Simulation summary

| Compound | Space group | Case | Theory | Remark | Work function [eV] |
|---|---|---|---|---|---|
| YNi2Sb2 | P4/nmm | (100) surface, 6.5 Å thick layer | r²SCAN | - | 4.17 |
| Fe4Ir | - | (110) slab, ~9 Å thick ({310} of the parent cubic lattice), outermost Fe replaced by Ru | GAM | doubtful | 4.20 |
| Rh5CoAl4 | P4/mmm | (110) surface, 8.3 Å thick layer | N12 | - | 4.50 |
| Mg2HfZn3 | - | (101) slab, roughly 12 Å in thickness, corresponding to a {310} face of the cubic parent | r²SCAN | - | 4.06 |